Formula  System  Functional  Enthalpy of dissolution per Zr atom [eV]  Solution energy of Zr referenced to its chemical potential at saturation [eV]  ΔV_rel(Zr) [Å^3]  Binding energy between a vacancy and a solute Zr atom [eV]
CsCl-type RuTi  Zr in dilute solid solution  r2SCAN meta-GGA  -1.05  0.39  6.0  0.18